DFT results

rock-salt gallium(III) phosphide(001) in Fm-3m (film 7.6 angstroms in thickness) was studied in GGA-PBEsol, where its calculated energy gap equals 0.00 eV. Experiment gives bulk GaP (sphalerite, F-43m) a band gap of 2.24 eV (298 K).
SrMg3ZnO5 in Cm was studied in r²SCAN, where its E_f equals -2.61 eV per atom.
intermetallic AuCu(110) in Pm-3m (film 10.8 angstroms in thickness) was studied in DFT-LDA (remark: doubtful: it includes the strain energy of another functional's geometry), where its surface formation energy equals 1.43 J m⁻².
Within optB88-vdW, TlAsTe2(11-20) in R3m (film 6.2 angstroms in thickness) is found to have a calculated smallest direct gap of 0.763 eV.
Ti5NbC2As2 in Amm2 was studied in GGA-PBEsol, where its volume equals 13.5 A^3/atom.
Cr substituting for V (next to 12 V and 2 Zn) in V8Zn in I4/mmm (1 in 24) was studied in HSE (remark: doubtful: the cells may differ in a second way, such as a distortion that only some of them made, so their differences needn't come from the stated change), where its substitution energy E_sub equals 1.03 eV.
Ta3W3S6SbTe5 in Cm (far pair) was studied in r²SCAN+D3(BJ), where its shortest Sb–Sb distance equals 7.131 Å.
Within DFT-LDA, the (110) surface of rock-salt ScSe in Fm-3m (15.3 Å film) is found to have a calculated energy gap of 0.00 eV.